Simulation summary

Within r2SCAN+rVV10, a C atom (in C6H16N2Zr; bonded to 3 H and C; one of 2 alike) of the adsorbed product of the step O-H* + O-Zr(NEtMe)3* → (O)2Zr(NEtMe)2* + HNEtMe (earlier: Zr(NEtMe)4 binds at O-H and loses NEtMe as HNEtMe) on am-SiO2 with a surface OH concentration of 4.1 per nm² (at a coverage of 0.69/nm²) (remark: one small patch, and a learned potential made the glass; the surface is metastable, as it has a lower form; the product may have lower forms) is found to have a length of the C–H bond of 1.09 Å, a bond distance R(C–C) of 1.52 Å and a height h above the top non-H atom of the adsorbate-free slab of 0.7 Å.
A C atom (in C4H9S; bonded to 2 H and 2 C; one of 2 alike) of reacted BuSH (split into C4H9S (on Si) and H (on Si)) on bare NiSi(010), in the setting Pnma, whose b is the shortest axis (coverage 0.89 per nm²) was studied in r2SCAN+rVV10 (remark: the thin slab distorts; the surface is metastable, as it has a lower form; other products may be lower), where its length of the C–H bond equals 1.10 Å, its shortest C–C bond equals 1.52 Å, its longest C–C bond length equals 1.53 Å and its height h above the top non-H atom of the adsorbate-free slab equals 4.0 Å.